DFT-HSE06 gives Mg₂Zn₆S₇Se [P3m1, trigonal] a computed widest DOS gap near the Fermi level EF of 2.764 eV and a computed highest occupied to lowest unoccupied eigenvalue gap of 2.764 eV.
DFT-HSE06 predicts that Y₈Ti [I4/mmm, tetragonal] has a D(E) averaged from about 0.2 eV below to about 0.2 eV above EF of 1.211 states/eV per atom.